First-principles data

[r²SCAN] pentatitanium trisilicide (P6_3/mcm), Rh_i center: magnetic moment on the Rh atom = 0 μB, V_rel = 16.2 Å3, closest Rh-Ti contact = 2.24 Å, closest Rh-Si contact = 2.90 Å